Calculated properties

With r2SCAN+rVV10, we obtain for the reaction AlCl3(g) → AlCl2* + Cl* (dissociative adsorption; AlCl2 goes to the N atom and Cl to the Ga atom) at two bonded surface atoms (bare Ga and bare N) on clean (11-20) surface of GaN (slab area 1.14 nm² per cell) (remark: charges from the smooth valence density) a total Bader charge of the atoms that came from the gas (at the transition state) of 0.23 e and a total Bader charge of the atoms that came from the gas (with the products adsorbed) of 0.30 e.

Calculations on Pt8In2As (space group P4/mmm) (DFT-r2SCAN optimised crystal structure) with r2SCAN + Boltzmann transport with a constant mean free path (remark: this method missed its lab check) yield a 295 K Hall concentration (unsigned, from the mean Hall coefficient) of 0.804 ×10²² cm⁻³ and a Hall mobility per nm of mean free path at 295 K of 3.64 cm²/Vs.

With ωB97M-V//ωB97X-D3(BJ), we obtain for the gas-phase ligand exchange TiI4 + AlCl3 → TiClI3 + AlCl2I (remark: not checked against measurements) an enthalpy change from reactants to products at 298 K of -0.5 kJ mol⁻¹, a Gibbs free energy change for the reaction at 100 °C and 1 bar of -10.6 kJ mol⁻¹, a Gibbs free energy change for the reaction at 200 °C and 1 bar of -13.5 kJ mol⁻¹, a Gibbs free energy change for the reaction at 300 °C and 1 bar of -16.5 kJ mol⁻¹ and a Gibbs free energy change for the reaction at 400 °C and 1 bar of -19.5 kJ mol⁻¹.

With HSE06-D3(BJ)//r2SCAN+rVV10 with a ωB97M-V cluster correction, we obtain for the etch step (*C)3SiH + I(g) → (*C)3Si• + HI(g) (I• taking H) on hydrogen-terminated 4H-SiC(0001) with one Si-H bond per top-layer Si atom (supercell cross-section 0.98 nm²) (remark: not checked against measurements; on the hexagonally stacked one of this polytype's two terraces; without the halogen atom's spin-orbit coupling) an energy of adsorption before reaction (negative = favourable) of -0.28 eV and an energy of reaction for infinitely separated reactants and products of 0.85 eV.

With r2SCAN+rVV10, we obtain for Zr(NMe2)4 adsorbed on Ge(100)-(2×1), with one H on each dimer atom (coverage 0.78 × 10¹⁴ cm⁻², molecular state) a smallest interatomic distance between non-bonded adsorbate Zr and surface H atoms of 3.08 angstrom and a largest change in d(Zr–N) from the free to the adsorbed molecule of 0.012 angstrom.

Calculations on the reaction Ni(cyclo[CCHCHCHCH])(Cp)* → Ni(Cp)* + cyclo[CCHCHCHCH]* on Ni-terminated δ-Ni2Si(100) (axes b < a < c) with RPBE//rev-vdW-DF2 (remark: this method puts whole depositions too far uphill) yield a reaction energy at infinite separation of the adsorbed species of 0.36 eV.

With r2SCAN meta-GGA, we obtain for an extra H atom in amorphous Ti60Ni40 (in one cell, at the most stable site, with nearby atoms Ti 1.89, Ti 1.90, Ti 1.90, Ti 1.94 Å away) (remark: a learned potential made the glass) a lowest of the three local vibrational mode (LVM) frequencies of H in the frozen host of 1037 1/cm, a H vibrational frequency (host atoms fixed, middle of three modes) of 1206 1/cm and a wavenumber of the highest of three localised hydrogen modes in a rigid host of 1292 1/cm.

Calculations on the reaction [CH3O]* + Ru(EtCp)(dmpd) → dmpd* + [CH3O]Ru(EtCp) (Ru(EtCp)(dmpd) = (2,4-dimethylpentadienyl)(ethylcyclopentadienyl)ruthenium) at a full inhibitor layer of trimethoxy(propyl)silane (bound by Si(nPr)(OMe)3 → SiC5H13O2* + CH3O*; 1.7 per nm²), less one molecule per cell, on clean TiN(100) (simulation cell cross-section 1.78 nm²) with optB88-vdW//r2SCAN+rVV10 (remark: not checked against measurements; from a constrained structure, not a true saddle; its electronic state is in doubt) yield an ETS − E(separated reactants) of 1.10 eV and a reaction barrier from the adsorbed state of 2.29 eV.

With transition-state theory on r2SCAN+rVV10, we obtain for the reaction N-H* + Ru(tmm)(CO)3 → N-Ru(CO)3(tmm·H)* (Ru(tmm)(CO)3 = tricarbonyl(trimethylenemethane)ruthenium) at a full inhibitor layer of 1,2,4-triazole (bound by triazole + NH2* → C2H2N3* + NH3; 3.4 per nm²), less one molecule per cell, on amorphous Si3N4 with 4.3 NH2 and 4.3 NH per nm² (1.16 nm² cell, gas at 10 Pa) (remark: not checked against measurements; its edge-sharing tetrahedra may be unusually reactive; one patch of a glass that a learned potential made; the product can fall back, so it assumes a further step that takes 1 s; the slab has a lower form; with estimated vibrations) a log10 of the site-normalized net reaction rate in s⁻¹ at 150 °C, with competing channels neglected of -17.4, a log10 of the site-normalized net reaction rate in s⁻¹ at 250 °C, with competing channels neglected of -16.6 and a log10 of the site-normalized net reaction rate in s⁻¹ at 350 °C, with competing channels neglected of -16.1.

Calculations on the aqueous cleavage of the Si-N bond of Si(NH2)3-NHSi(OH)3 (a cluster model of silicon nitride) by HF2⁻ (3 further explicit waters, etchant at 1 mol/L, associative path) with LC-ωPBE-D3(BJ)/SMD//B3LYP-D4 (remark: this method missed its lab check; probably overstates the barrier, as another protonated group would leave first; ωB97M-V's Si-N barriers are far below those from measured etch rates) yield an effective activation Gibbs energy at 25 °C (maximum rise above the lowest preceding minimum, reactants included) of 46.7 kJ mol⁻¹ and a log₁₀(k_TST/s⁻¹) per bond (25 °C, [etchant] = 1 M) of 4.6.

Calculations on the gas-phase reaction Mo(MeCp)(CO)2(NO) + C6H5OH → Mo(OC6H5)(CO)2(NO) + MeCpH (second reactant: a molecular model of a phenolic hydroxyl; surface modeled: an oxidised carbon mask, or a resist; MeCpH: 1-methylcyclopentadiene) with ωB97X-D3(BJ) (remark: the new group bends back onto the metal, which a surface may not allow) yield an entropy of reaction at 298 K and 1 bar of 10.1 J/(mol K) and a change in zero-point energy on reaction of -5.6 kJ mol⁻¹.

Calculations on Ba5Al5Sn (space group P-6m2) (DFT-r2SCAN optimised crystal structure) with HSE06 + Boltzmann transport with a constant relaxation time (remark: the same calculation in r2SCAN missed its lab check on Hall coefficients for a constant mean free path) yield an ordinary RH at 295 K (H ∥ a, low-field limit, negative if electron-like) of 9.32 ×10⁻¹⁰ m³/C, a RH (ordinary, B → 0, B ∥ c, T = 295 K, negative if electron-like) of -14.4 ×10⁻¹⁰ m³/C and a 295 K ordinary Hall coeff. (low field, avg. over directions, − for electrons, + for holes) of 1.42 ×10⁻¹⁰ m³/C.

With RPBE on r2SCAN+rVV10 geometries, we obtain for Cr single atom on divacancy-defective freestanding h-BN monolayer (remark: the same calculation in r2SCAN+rVV10 missed its lab check) an E_sheet + E_free atom − E_sheet+atom at the most stable site of 5.95 eV, a ΔETS for atom permeation, referenced to the gas-phase atom of -5.75 eV, a most favorable site energy, adatom on the perfect sheet as reference of -6.08 eV and a relative energy of the pass-through transition state (zero: adatom on pristine sheet) of -5.89 eV.

With harmonic transition-state theory on r2SCAN+rVV10//rev-vdW-DF2, we obtain for the reaction Rh(acac)(cod)* → Rh(CH3C(O)CHC(CH2)O)(cod)* + H* on Rh(111) precovered with 5.1 H per nm² (1.57 nm² cell, acac: acetylacetonate, cod: 1,5-cyclooctadiene) (remark: the same calculation in rev-vdW-DF2 missed its lab check on clean surfaces' barriers; the slab's lower magnetic state isn't used; may be too fast, as any rise to the separated fragments isn't counted) a base-10 logarithm of the forward reaction rate constant in s⁻¹ at 200 °C of 10.0, a base-10 logarithm of the forward reaction rate constant in s⁻¹ at 300 °C of 10.5 and a base-10 logarithm of the forward reaction rate constant in s⁻¹ at 400 °C of 10.9.

With r2SCAN+rVV10, we obtain for a regular B-N bond near the interface of h-BN on monolayer MoS2 (1.8 Å into the h-BN from interface 1, total charge 0, reaction: among the atoms of B-N + H2, a step that breaks H-H and forms B-H and N-H) (remark: one path at one site in one model; a more direct path may be much lower; an end point may not be fully relaxed; may include a change elsewhere in the stack; not checked against measurements) a forward barrier height of 1.79 eV and a reverse reaction barrier of 0.53 eV.

With ωB97M-V/SMD//B3LYP-D4, we obtain for the third transition state in the aqueous cleavage of the Si-F bond of SiF3-F by NH3 (3 further explicit waters, etchant at 1 mol/L, associative path; at this point: Si-N forms) a Wiberg index of the scissile Si–F bond to the leaving group of 0.60, an intrinsic atomic orbital partial charge on the central silicon atom of 2.07 e, an IAO-derived partial atomic charge on the F being displaced of -0.60 e and a Wiberg bond order of the Si–N bond being formed of 0.04.

Calculations on an isolated neutral F–Au atom pair (in the lowest electronic state located) with scalar-relativistic r2SCAN yield a HOMO energy at 1.2 Å of -5.41 eV, a HOMO energy at 1.3 Å of -5.95 eV, a HOMO energy at 1.4 Å of -6.41 eV, a HOMO energy at 1.5 Å of -6.77 eV, a HOMO energy at 1.6 Å of -7.02 eV and a HOMO energy at 1.8 Å of -7.23 eV.

With PBEsol ΔSCF on r2SCAN+rVV10 geometries, we obtain for a Cl atom (bonded to Mo, and to Ga of the surface; accepting an H bond from O) of intact adsorbed MoO2Cl2 on amorphous InGaZnO4 with 6.9 OH groups/nm² (0.86 nm⁻² coverage) (remark: its lab check passed, but had no case like this; one small patch, and a learned potential made the glass; the surface is metastable, as it has a lower form; partly dissociated, with a bond stretched by over 18%; at best metastable, as a reacted form is lower; a bond of the surface opens) a Cl 2p3/2 BE (vs. E_vac of the adsorbate-free surface, one-point calibration to experiment) of 203.57 eV.

With HSE06 on r2SCAN+rVV10 geometries, we obtain for wz-Al0.83Sc0.17N with a cation-site Y concentration of 4.17% (relaxed lattice parameters and positions (zero stress), one Al38Sc8Y2N48 SQS, no configurational averaging) (remark: this method missed its lab check) a theoretical E_gap (counting any defect levels) of 4.95 eV.

With PBE0-D3(BJ)/SMD//B3LYP-D4, we obtain for the aqueous-phase HOCl oxidation of the Si(OH)3-SiH3 cluster model of Si at its Si-Si bond (one-step oxidation, [etchant] = 1 M, 3 extra explicit H2O) (remark: this method missed its lab check) a relative Gibbs energy of the pre-reactive complex (25 °C, separated reactants as zero) of 16.7 kJ mol⁻¹, a Gibbs energy of the transition state relative to the separated reactants (2 Si-O bonds form, Si-Si breaks, O-Cl breaks and 3 H transfers, 25 °C) of 71.1 kJ/mol and a ΔG of the product complex vs. separated reactants (25 °C) of -455.0 kJ mol⁻¹.

With ωB97M-V/SMD//B3LYP-D4 with 12 explicit outer waters plus a DLPNO-CCSD(T) correction found without them, we obtain for the aqueous equilibrium [Al(C6H6O7)(H2O)3]⁺ ⇌ [Al(C6H5O7)(H2O)3] + H⁺ (ligand, in any protonation state: citrate) (remark: the same calculation in ωB97M-V/SMD missed its lab check; the method's mean absolute error on like measurements is 1.9 log units) an acid dissociation exponent at 25 °C of 3.7.

Calculations on gaseous GeBrI (name: bromoiodogermylene) with ωB97M-V//ωB97X-D3(BJ) yield a Ge 4p character of the excess-electron orbital in the relaxed anion of 83 %, an I 5p character of the excess-electron orbital in the relaxed anion of 8 %, a Br 4p character of the excess-electron orbital in the relaxed anion of 7 % and a r_rms of the extra electron's orbital in the relaxed anion of 2.0 angstrom.

Calculations on an intermediate of the gas-phase ligand exchange Cu(hfac)(vtms) + AlH3 → CuH(vtms) + AlH2(hfac) (singlet, with both the old and the new bonds; hfac: hexafluoroacetylacetonate, vtms: vinyltrimethylsilane, SiC5H12) with PBE0-D3(BJ)//ωB97X-D3(BJ) (remark: not checked against measurements) yield a ΔH(298 K) relative to separated reactants of -145.0 kJ mol⁻¹.

With CCSD(T)//PBE0-D3(BJ), we obtain for the gas-phase reaction Mg(OMe)2 → MgH(OMe) + HCHO (remark: not checked against measurements) a reaction enthalpy change, ΔH_rxn (298 K) of 194.2 kJ mol⁻¹.